Computed values

Ir4Mn3Ni (0 0 1) in No. 47, MnIr termination above MnIr and NiIr | DFT (r2SCAN) | work function: 4.78 eV